Simulation summary

When Hf4Fe4Ir2Rh2AlIn3 in Fmm2 is calculated with rev-vdW-DF2, the density of states within about 0.4 eV of the Fermi level is 0.399 states/eV per atom.
When tetragonal K<sub>3</sub>In<sub>2</sub>Br<sub>5</sub> in I4/mmm is calculated with OFR2, the hole mass (harmonic mean over directions) is 0.494 m_e.
When a neutral Pt vacancy defect (next to 10 Pt and 2 Rh) in trigonal Rh<sub>2</sub>Pt<sub>7</sub> in P-31m (27-site supercell) is calculated with rev-vdW-DF2, the density of states within about 0.4 eV of the Fermi level is 1.504 states/eV per atom.
We ran PBEsol on orthorhombic In<sub>2</sub>Ga<sub>3</sub>PAs<sub>4</sub> in Imm2 and found that its formation energy is -0.3 eV per atom.
When the (11-20) surface of InSnSb in R3m (8.5 Å film) is calculated with r²SCAN+SOC, the surface energy is 0.4 J/m².
When a 2D sheet of monoclinic AgBrCl in P2<sub>1</sub>/m (thickness 1 layer) is calculated with r²SCAN+D3(BJ), the cleavage energy is 0.3 J/m².
When a (111)-oriented surface of cubic Ca<sub>2</sub>Rh<sub>6</sub>B in Fm-3m (slab thickness = 9.3 Å) is calculated with r2SCAN, the mean distance to the nearest neighbour is 2.257 Å, the distance between the film's outermost nuclei is 7.775 Å and the shortest distance between two atoms is 2.069 Å.
We ran r2SCAN on Pt substituting for Pd in CaPd2NiGa4 in R-3m (1 in 8) and found that its lattice constant a is 4.193 Å, its lattice constant c is 26.82 Å, its mean distance from the doped site to its 7 nearest neighbours is 2.584 Å and its change in volume per atom is 0.000 %.
We ran HSE06 on Al substituting for Zn (site 1 of 2) in orthorhombic Mg<sub>3</sub>CdZn<sub>2</sub>O<sub>6</sub> in Pmm2 (substitution level 1/8) and found that its calculated widest gap near the Fermi level is 2.499 eV and its calculated gap between filled and empty levels is 0.000 eV.
We ran r2SCAN on a neutral Zn vacancy defect in hexagonal KZnSb in P-6m2 (24-site supercell) and found that its mean outward shift of the defect site's first shell of neighbours is -0.033 Å and its largest shift of a host atom is 0.064 Å.
We ran HSE06 on Pt substituting for Ru in orthorhombic RuNi<sub>3</sub>Al<sub>4</sub> in Cmmm (substitution level 1/4) and found that its substitution energy is -0.3 eV.
We ran r²SCAN+SOC on a (100)-oriented surface of tetragonal HfTi<sub>2</sub>Al<sub>2</sub> in P4/mbm (slab thickness = 7.4 Å) and found that its work function is 3.9 eV.
When tetragonal MnAuZn<sub>2</sub> in I-4m2 is calculated with r2SCAN, the density of states within about 0.2 eV of the Fermi level is 0.349 states/eV per atom, the mean Fermi velocity is 7.929 10⁵ m/s, the spin polarisation near the Fermi level is -25.19 % and the largest spin moment on one atom is 4.071 μB.
When the (010) surface of SrAuP in Cmc21 (11.5 Å film) is calculated with MS1, the electron affinity is 3.7 eV.
We ran PET-OMAD-S (machine-learned potential) on monoclinic Cu<sub>4</sub>Ag<sub>3</sub>In<sub>3</sub>Sn<sub>2</sub> in Cm and found that its volume is 19 Å³ per atom.
We ran HSE06 on a (100)-oriented surface of monoclinic V<sub>7</sub>Mo<sub>2</sub> in C2/m (slab thickness = 17.9 Å) (remark: doubtful: it includes the strain energy of another functional's geometry) and found that its surface energy is 3.0 J/m².
We ran optB88-vdW on orthorhombic Ti<sub>6</sub>TaCo<sub>5</sub> in Immm and found that its density of states within about 0.4 eV of the Fermi level is 0.977 states/eV per atom, its spin polarisation near the Fermi level is 7.85 % and its largest spin moment on one atom is 0.507 μB.
We ran r2SCAN on 2H-WS<sub>2</sub> and found that its calculated widest gap near the Fermi level is 1.123 eV and its calculated gap between filled and empty levels is 1.123 eV. Measurements on it find a band gap of 1.35 eV (2H, single crystal, 300 K, indirect, optical absorption).
We ran r2SCAN on Sn substituting for Al (site 1 of 3) in Y2IrPt3Al4 in P-4m2 (1 in 16) and found that its substitution energy is 0.9 eV.
When neutral antisite Mn on the Ge sublattice in trigonal Ba<sub>3</sub>MnGe<sub>2</sub>O<sub>8</sub> in P-3m1 (28-site supercell) is calculated with HSE06, the calculated widest gap near the Fermi level is 2.018 eV, the calculated gap between filled and empty levels is 0.295 eV, the net spin moment of the cell is 13 μB and the largest spin moment on one atom is 4.582 μB.
We ran HSE06 on the (100) surface of AcZnAsO in P4/nmm (8.3 Å film) and found that its calculated band gap is 1.7 eV.
We ran r2SCAN on monoclinic Zr<sub>6</sub>C<sub>5</sub>O in C2/m and found that its density of states within about 0.4 eV of the Fermi level is 0.218 states/eV per atom.
We ran HSE03 on monoclinic Hf<sub>9</sub>In<sub>2</sub>Ga<sub>25</sub> in C2/m (short dopant–dopant distance) (remark: doubtful: it includes the strain energy of another functional's geometry) and found that its interaction energy of the pair (negative for attraction) is -0.008 eV.
We ran r2SCAN on neutral antisite Au on the Na sublattice in cubic Na<sub>3</sub>AuIn<sub>2</sub> in Fd-3m (24-site supercell) and found that its density of states within about 0.4 eV of the Fermi level is 0.310 states/eV per atom.